Calculations on Li2FeScSi4O12 (C2) with r²SCAN+U yield a bulk modulus B of 114 GPa.
With r²SCAN+rVV10, we obtain for Nb₃Si₂ (P4/mbm) a bulk modulus B of 206 GPa.
Calculations on Cu2InAlSe4 (I-4) with DFT-r2SCAN yield a bulk modulus B of 66 GPa.
Calculations on Ni6SbTe2 (I-4m2) with r²SCAN+rVV10 yield a bulk modulus B of 124 GPa.
Calculations on InSb2Te (P-3m1) with DFT (LDA) yield a bulk modulus B of 33 GPa.
Calculations on GaP₃O₉ (Cc) with DFT-r2SCAN yield a bulk modulus B of 70 GPa.
With DFT-r2SCAN, we obtain for NbNiSi (Pnma) a bulk modulus B of 222 GPa.
Calculations on Sr₂ZnAl (R3m) with r²SCAN+rVV10 yield a bulk modulus B of 22 GPa.
Calculations on La₄Cu₃Bi₈ (P4̄m2) with DFT-r2SCAN yield a bulk modulus B of 60 GPa.
Calculations on Ta₂NiSe₇ (C2/m) with r²SCAN+rVV10 yield a bulk modulus B of 39 GPa.
Calculations on Sn3O4 (P21/c) with r²SCAN+rVV10 yield a bulk modulus B of 42 GPa.
With r²SCAN+rVV10, we obtain for PrP₂ (P2₁/c) a bulk modulus B of 82 GPa.
Calculations on In₂SbP (I4̄2d) with DFT-r2SCAN yield a bulk modulus B of 54 GPa.
With r²SCAN+rVV10, we obtain for HgZn₄S₅ (R3m) a bulk modulus B of 76 GPa.
Calculations on Th2Ir6B (Fm-3m) with DFT-r2SCAN yield a bulk modulus B of 236 GPa.
Calculations on Ti₂GaN MAX phase with r²SCAN+rVV10 yield a bulk modulus B of 176 GPa. Measurements on it find a bulk modulus of 189 GPa (anvil cell compression).
With DFT-r2SCAN, we obtain for CaAl2Si2-type BaMg₂As₂ (P3̄m1) a bulk modulus B of 49 GPa.
Calculations on PbCu₂O₂ (C2/c) with DFT-r2SCAN yield a bulk modulus B of 59 GPa.
With r²SCAN+rVV10, we obtain for CdGaSbTe (R3m) a bulk modulus B of 48 GPa.
Calculations on SrMnTeO₆ (P312) with DFT-r2SCAN yield a bulk modulus B of 110 GPa.
Calculations on Fe₁₃Ir₃ (Pm3̄m) with DFT-r2SCAN yield a bulk modulus B of 211 GPa.
Calculations on Ca₅Ni₂P (I4/mcm) with DFT-r2SCAN yield a bulk modulus B of 42 GPa.
With DFT-PBEsol, we obtain for ScMoSi (P6̄2m) a bulk modulus B of 154 GPa.
Calculations on Ta2NiRh5 (Pbam) with DFT-r2SCAN yield a bulk modulus B of 276 GPa.